optB88-vdW//rev-vdW-DF2 predicts that c-CCH(O)CHCHCHCH/Rh(211) (remark: the same calculation in rev-vdW-DF2 missed its lab check) has a formation energy referenced to gas-phase H2O, CH4 and H2 of 5.71 eV.

optB88-vdW//rev-vdW-DF2 predicts that atomic O adsorbed on Mo(110) precovered with 1.7 (Cp) per nm² (1.75 nm² cell) (remark: the same calculation in rev-vdW-DF2 missed its lab check on clean surfaces) has a ΔE_form (ref. H2O(g) and H2(g)) of -1.91 eV.

RPBE//rev-vdW-DF2 gives Ru(chd)(CO)2 adsorbed on Ru(10-11) (chd: 1,3-cyclohexadiene) (remark: the same calculation in rev-vdW-DF2 missed its lab check; some starts fell apart, so it may be short-lived) a formation energy ΔE_f with respect to solid ruthenium and gaseous CH4, H2O and H2 of 9.47 eV.

RPBE//rev-vdW-DF2 predicts that BBB adsorbed on Ir(111) (remark: the same calculation in rev-vdW-DF2 missed its lab check) has a ΔE_form (ref. BH3(g) and H2(g)) of -3.35 eV.

r2SCAN+rVV10//rev-vdW-DF2 predicts that PO adsorbed on IrAl(110) exposing both Al and Ir atoms (remark: the same calculation in rev-vdW-DF2 missed its lab check) has a formation energy referenced to gas-phase H2O, PH3 and H2 of -1.75 eV.

rev-vdW-DF2 gives Ti(CH3CH(CH3)O)2(NH) adsorbed on N/Ti-terminated TiN(100) (remark: this method missed its lab check) an E_f [Ti(s)/CH4(g)/H2O(g)/NH3(g)/H2(g) references] of -0.39 eV.

r2SCAN+rVV10//rev-vdW-DF2 predicts that Si(CH3)(CHCH2) adsorbed on Al-terminated θ-CuAl2(001) (remark: the same calculation in rev-vdW-DF2 missed its lab check) has a formation energy referenced to gas-phase CH4, SiH4 and H2 of 1.76 eV.

PBEsol on r2SCAN geometries gives Ru vacancy (V_Ru) in amorphous Ru37Ta37N26 (avg. over sites) (remark: not checked against measurements; a learned potential made the glass; only 2 sites gave a value; sites were chosen for an easy hop of the host's atom) an E_vac^f (reference: elemental bulk Ru) of 1.18 eV.

DD-PBE0 gives substitutional N at the O site in low-density amorphous InGaZnO4 (ρ = 5.24 g/cm³) (at an O site with original bond lengths of 1.80 and 1.87 Å (Ga–O) and 1.95 Å (Zn–O), E_F at the CBM, relative to ½N2 and ½O2) (remark: a learned potential made the glass; not checked against measurements, and a related check on crystals missed; a single hole may be bound too weakly; one site in one model) an energy required to form the defect in charge state 0 of 4.64 eV.

HISS gives a-In-Ga-Zn-O (In:Ga:Zn = 2:1:2) containing an F_i defect (fluoride site in the -1 state, F–cation distances 1.97 Å (Zn) and 2.32 Å (In), E_F at the CB edge, ref. ½F2) (remark: a learned potential made the glass; not checked against measurements; one site in one model) an energy required to form the defect in charge state -1 of -3.46 eV.

optB88-vdW//rev-vdW-DF2 predicts that CNH adsorbed on Co/Si-terminated CoSi2(110) (remark: the same calculation in rev-vdW-DF2 missed its lab check) has a formation energy referenced to gas-phase CH4, NH3 and H2 of 1.91 eV.

DD-PBE0 gives fluorine interstitial defect in a-Ga-Zn-O, Ga/Zn = 1/5 (site occupied as fluoride at defect charge -1, F shared by two Zn cations 1.93 and 1.99 Å away, electron chemical potential at the CBM, ½F2 reference state) (remark: a learned potential made the glass; not checked against measurements; one site in one model) an energy required to form the defect in charge state -1 of -3.94 eV.

r2SCAN+rVV10//rev-vdW-DF2 gives atomic B adsorbed on Si-terminated C54-TiSi2(111) (remark: the same calculation in rev-vdW-DF2 missed its lab check; the surface itself rearranges) a ΔE_form (ref. BH3(g) and H2(g)) of -0.66 eV.

r2SCAN+rVV10//rev-vdW-DF2 gives the CH2CHCC adsorbate on Cu(111) (remark: the same calculation in rev-vdW-DF2 missed its lab check) a ΔE_form (ref. CH4(g) and H2(g)) of 6.50 eV.

HSE06 predicts that fluorine interstitial defect in a-Ga-Zn-O, Ga/Zn = 5/1 (site occupied as fluoride at defect charge -1, F shared by two Ga cations 1.93 and 1.93 Å away, electron chemical potential at the CBM, ½F2 reference state) (remark: a learned potential made the glass; not checked against measurements; one site in one model) has an energy required to form the defect in charge state -1 of -3.40 eV.

r²SCAN predicts that an O vacancy near the interface of SiO2 on the polar faces of GaN (5.9 Å into the amorphous SiO2 from interface 2, the N face, (000-1), of GaN against SiO2, at a site bonded to 2 Si, Fermi level at the VBM of GaN, against O2 molecules) (remark: one site in one model; includes a wider rearrangement of the stack; not converged with the cell's size; not checked against measurements) has a formation energy of the +2 charge state of 2.60 eV and a formation energy of the +1 charge state of 4.58 eV.